First-principles data

Li₈Mn₃O₁₅Si₄ (Cmc2₁) | r²SCAN+U | density 2.99 g/cm^3